Simulation summary

Task: estimate the DFT-PBEsol result for Li (space group Im-3m).
Answer: resistivity at 300 K 11.1 μΩ cm
In experiments on Li (Im-3m), the resistivity is 8.55 μΩ cm (273 K, conductivity).

Q: What does DFT-r2SCAN give for C15 ScAl2 (space group Fd-3m)?
A: The resistivity at 300 K is 16.5 μΩ cm.